Calculated properties

According to HSE, Rb3Li4Mg4H5F10 (space group Cmmm) has a calculated least direct gap of 7.16 eV and a calculated band gap with spin-orbit coupling of 7.16 eV.
According to HSE, ordered Cd<sub>0.5</sub>Zn<sub>0.5</sub>I<sub>2</sub> (space group No. 110) has a calculated least direct gap of 3.64 eV.
At the HSE level, SrBeI<sub>4</sub> (space group No. 52) shows a calculated least direct gap of 4.65 eV and a calculated band gap with spin-orbit coupling of 4.29 eV.
At the HSE level, Sr3Al2Si3O12 (space group Ia-3d) shows a calculated least direct gap of 6.41 eV.